Simulation summary

1. GaAl4P2As3 (space group R3m), [11-20], [0001] shear strain component = +3.6%: DFT (PBEsol) hole effective mass m_h* harmonically averaged over directions 0.244 m_e, energy relative to the unstrained structure 3.313 meV/atom, shear stress 1.349 GPa